Computed values

Calculations on the (100) tetragonal Sr2TiSnO6 surface (space group I4/m, tetragonal) (t_film = 8.5 Å) with PBEsol yield an ionization potential of 5.9 eV.
With revTPSS, we obtain for a neutral W self-interstitial in orthorhombic NbWMo2S8 (space group Pmm2, orthorhombic) (supercell size: 24 atoms, reference: pure elements) (remark: doubtful: it includes the strain energy of another functional's geometry) a formation enthalpy of 1.5 eV.
With MACE-MPA-0 (machine-learned potential), we obtain for a neutral Y self-interstitial in monoclinic YScSiO5 (space group C2, monoclinic) (supercell size: 32 atoms, reference: pure elements) a formation enthalpy of 2.9 eV.
Calculations on a neutral Cd-on-Pb antisite in PbCdPF (space group P4/nmm) (32-atom cell) with rVV10 yield a calculated maximum bandgap in the neighbourhood of the Fermi energy of 0.257 eV and a calculated highest occupied to lowest unoccupied eigenvalue gap of 0.257 eV.